Within ωB97M-V/SMD//B3LYP-D4 with no outer waters, [ZnF(OH)(H2O)3]⁰(aq) (trigonal-bipyramidal geometry, singlet state) is found to have a Zn–F Wiberg BO of 0.17, a WBI of the Zn–O(hydroxide) bond of 0.24, a min. Zn–O(aqua) Wiberg bond order (WBO) of 0.08 and a max Wiberg BO for Zn–aqua bonds of 0.10.